We ran ωB97X-D3(BJ) on the transition state of the gas-phase protolysis MgCp2 + HCl → MgCpCl + CpH (reaction path with spin multiplicity 1) and found that its H-C distance (forming bond) is 1.90 Å and its H-C Mayer bond order (forming bond) is 0.10.

When the gas-phase protonolysis TS for SiH(CH3)2(OH) + H2O → SiH(CH3)(OH)2 + CH4 (reaction path with spin multiplicity 1) is calculated with ωB97X-D3(BJ), the H-C distance (forming bond) is 1.38 Å and the H-C Mayer bond order (forming bond) is 0.42.